Computed values

CCSD(T)//ωB97X-D3(BJ) predicts that the gas-phase dissociative electron attachment e⁻ + Ti(OMe)4 → Ti(OMe)3 + OCH3⁻ (remark: not checked against measurements) has a thermochemical threshold energy at 0 K of 2.62 eV. r2SCAN predicts that brittle cleavage on a (0001) plane containing an interstitial hydrogen layer in Ru [P63/mmc, No. 194] (hydrogen sheet concentration 7.9/nm², equivalent to 1 in every 2 primitive planar cells, neutral supercell, to be split at an interlayer distance of 2.13 Å, H in the still intact crystal) has a Bader charge of H of -0.22 e, a shortest H-Ru distance of 1.942 Å and an expansion normal to the sheet of 0.04 Å. BEEF-vdW on rescaled rev-vdW-DF2 geometries predicts that Ir in place of one Rh atom in the top plane of the Rh(110) surface (remark: the same calculation in rev-vdW-DF2 missed its lab check on pure metals) has a substitution energy (Ir taken from solid Ir, Rh returned to solid Rh) of 0.29 eV and a segregation energy (from the like site 5.2 Å deep, negative if this site is favored) of 0.33 eV. PBEsol on HSE06 geometries gives Li on Ga's site next to Sc on Ga's site in wurtzite GaN [P63mc] (charge 0, spin 1, about Cs symmetry, nucleus: N with 2 Ga at 1.89 Å, 1 Li at 1.94 Å and 1 Sc at 2.02 Å, 3.29 Å from the atom with the most spin) an isotropic ¹⁴N hyperfine coupling a of 2.81 MHz, an axial ¹⁴N hyperfine coupling b (A∥ = a + 2b) of 2.78 MHz, a quadrupole coupling eQVzz/h of ¹⁴N of 1.53 MHz and a net spin on the atom (in its Voronoi cell) of 0.141 electrons. r2SCAN on HSE06 geometries predicts that the (Si_Al + Zr_Al) complex in AlN (charge 0, spin 1, about C1 symmetry, nucleus: Si with 4 N at 1.71 to 1.79 Å, part of the defect, 3.2 Å from the atom with the most spin) has a net spin on the atom (in its Voronoi cell) of 0.026 electrons. r2SCAN predicts that a Zn atom (bonded to 4 O; 2.87 Å from the defect) at an O vacancy (charge 0; the missing O was bonded to 2 In and 1 Ga; nearest metals Ga at 1.5 Å, In at 2.4 Å, In at 2.5 Å, Zn at 2.9 Å and Ga at 2.9 Å) in amorphous oxide with a metal composition of In:Ga:Zn = 2:3:1 (remark: not checked against measurements; a learned potential made the glass; with the core hole its sign may differ) has an initial-state Zn 1s binding-energy shift (relative to its element's mean in the defect-free film) of -0.44 eV and an initial-state Zn 1s binding-energy shift (relative to the same atom without the defect) of -0.01 eV. RPBE on r2SCAN geometries gives Ta on Nb's site in Nb4N3 [I4/mmm] (the lowest of the inequivalent sites, rich limits set by the pure elements or spontaneous vacancies, ignoring other compounds) (remark: not checked against measurements) a solution energy (Nb-rich, Ta from bulk Ta) of 0.02 eV and a solution energy (N-rich, Ta from bulk Ta) of -1.36 eV. r2SCAN predicts that vacancy-compensated Sc-doped Pca2₁ HfO2, Sc on 6.25% of cation sites and vacancies on 1.56% of O sites (uniform cation-plane-crossing switching path through Pbcm (oxygen crosses), (111) film, ε_biax = -2%, one quasirandom Hf30Sc2O63 cell) (remark: not checked against measurements) has a switching barrier of 163.1 meV per formula unit, an energy of the reversed state relative to the start, with the dopants left in place of 7.5 meV per formula unit and a spontaneous polarization (half the charge switched along c) of 67.5 μC/cm². HSE06 on r2SCAN geometries predicts that an In atom (bonded to 6 O at 2.10 to 2.20 Å) in amorphous oxide with a metal composition of In:Ga:Zn = 1:4:1 (melt-quench model no. 3, without defects) (remark: such values missed their lab check, which had only other elements; a learned potential made the glass) has a quadrupole coupling C_Q of ¹¹⁵In of 93 MHz. optB88-vdW on rev-vdW-DF2 geometries predicts that an ordered monolayer of the carboxylic acid C13H26O2 (R-COOH → RCOO* + ½ H2, R = dodecyl) on adsorbate-free TiC(100) (areal density 4.29 nm⁻², 2-molecule supercell) (remark: not checked against measurements) has a reaction energy per molecule (from the uncoated surface and the gas, negative if favourable) of -2.55 eV. HSE06 on r2SCAN+rVV10 geometries predicts that zinc blende ZnO with Mn on 4.17% of the cation sites (stress-free, one quasi-random Zn46Mn2O48 cell) (remark: this method missed its lab check) has a calculated band gap (counting any defect levels) of 1.76 eV. a collision-limit estimate on ωB97M-V//PBE0-D3(BJ) gives the gas-phase reaction YCl3(NCMe) → YCl3 + MeCN (NCMe: acetonitrile) (remark: not checked against measurements) a log10 of an upper bound on the high-pressure rate constant in s⁻¹ (200 °C) of 2.7.